When a Zn atom (bonded to 4 O at 1.96 to 2.01 Å) in gallium zinc oxide (amorphous, 1 Ga per 2 Zn) (melt-quench model no. 3, without defects) is calculated with r2SCAN (remark: such values missed their lab check; a learned potential made the glass; the sign means little, as η is near 1), the quadrupole coupling C_Q of ⁶⁷Zn is -4.5 MHz and the field-gradient asymmetry η is 0.93. We ran r2SCAN on a Zn atom (bonded to 4 O; 3.19 Å from the defect) at an O vacancy (charge +2; the missing O was bonded to 1 Ga and 3 Zn; nearest metals Zn at 2.3 Å, Zn at 2.5 Å, Zn at 2.6 Å, Ga at 2.8 Å and Zn at 3.2 Å) in amorphous phase of In-Ga-Zn-O with 1:3:6 cation stoichiometry (remark: such values missed their lab check; a learned potential made the glass; includes a lasting rearrangement of the glass) and found that its quadrupole coupling C_Q of ⁶⁷Zn is 20.6 MHz and its field-gradient asymmetry η is 0.26. When a Zn atom (neighbours O at 1.92, 2.09 and 2.13 Å; H at 1.54 Å; nearest metal Zn at 3.04 Å; 1.54 Å from the defect) at an O vacancy with one H 3.6 Å away (charge -1; as H on metal; the missing O was bonded to 1 In, 2 Ga and 1 Zn; the metals nearest to the vacant site are Ga at 1.3 Å, In at 1.7 Å, Zn at 2.7 Å, Ga at 3.1 Å and Zn at 3.3 Å) in amorphous In-Ga-Zn oxide (In:Ga:Zn = 2:1:3) is calculated with HSE06 on r2SCAN geometries (remark: such values missed their lab check; a learned potential made the glass; metals trap two of the electrons, and in HSE06 such forms are almost never as stable as charge +1), the quadrupole coupling C_Q of ⁶⁷Zn is -39.6 MHz and the field-gradient asymmetry η is 0.30. We ran r2SCAN on a Zn atom (bonded to 4 O at 1.97 to 2.00 Å) in indium zinc oxide (amorphous, 1 In per 3 Zn) (melt-quench model no. 6, without defects) (remark: such values missed their lab check; a learned potential made the glass) and found that its quadrupole coupling C_Q of ⁶⁷Zn is 14.5 MHz and its field-gradient asymmetry η is 0.51. When a Zn atom (bonded to 4 O at 1.97 to 2.08 Å) in gallium zinc oxide (amorphous, 1 Ga per 1 Zn) (melt-quench model no. 7, without defects) is calculated with r2SCAN (remark: such values missed their lab check; a learned potential made the glass), the quadrupole coupling C_Q of ⁶⁷Zn is 25.7 MHz and the field-gradient asymmetry η is 0.60. We ran r2SCAN on a Zn atom (bonded to 4 O at 1.96 to 2.02 Å) in gallium zinc oxide (amorphous, 1 Ga per 5 Zn) (melt-quench model no. 6, without defects) (remark: such values missed their lab check; a learned potential made the glass) and found that its quadrupole coupling C_Q of ⁶⁷Zn is -13.2 MHz and its field-gradient asymmetry η is 0.84. When a Zn atom (bonded to 4 O at 1.85 to 2.09 Å) in gallium zinc oxide (amorphous, 2 Ga per 1 Zn) (melt-quench model no. 8, without defects) is calculated with HSE06 on r2SCAN geometries (remark: such values missed their lab check; a learned potential made the glass), the quadrupole coupling C_Q of ⁶⁷Zn is -27.6 MHz. We ran HSE06 on r2SCAN geometries on a Zn atom (bonded to 4 O at 1.91 to 2.01 Å) (the higher in coupling of 2 such) in indium zinc oxide (amorphous, 1 In per 5 Zn) (melt-quench model no. 3, without defects) (remark: such values missed their lab check; a learned potential made the glass) and found that its quadrupole coupling C_Q of ⁶⁷Zn is 19.1 MHz. We ran LAK on r2SCAN geometries on a Zn atom (bonded to 4 O; 3.92 Å from the defect) at an O vacancy holding two H (charge 0; as two H on metals; the missing O was bonded to 2 In and 1 Zn; nearest metals Zn at 1.8 Å, In at 1.9 Å, In at 2.4 Å, In at 3.1 Å and Zn at 3.6 Å) in indium zinc oxide (amorphous, 1 In per 2 Zn) (remark: such values missed their lab check; a learned potential made the glass) and found that its quadrupole coupling C_Q of ⁶⁷Zn is 20.2 MHz.